According to PBEsol, Ba3SrTaNbO9 (space group P3m1) (+3% biaxial strain in the (0001) plane) has a direction-averaged in-plane stress σ_ip (positive for tension) of 4.905 GPa.
At the r2SCAN level, Hf₄ZrN₄ (space group I4/m) (-1.5% biaxial strain in the (001) plane, other dimensions held) shows a direction-averaged in-plane stress σ_ip (positive for tension) of -8.501 GPa.